Simulation summary

Task: estimate the r2SCAN result for Ag2AuSn4 (No. 12).
Answer: Ag 4d orbital occupancy per atom 9.8, centroid of the occupied Ag 4d PDOS (EF = 0) -5.39 eV, Au 5d orbital occupancy per atom 9.6, centroid of the occupied Au 5d PDOS (EF = 0) -5.32 eV, Sn 5s orbital occupancy per atom 1.7 and centroid of the occupied Sn 5s PDOS (EF = 0) -7.08 eV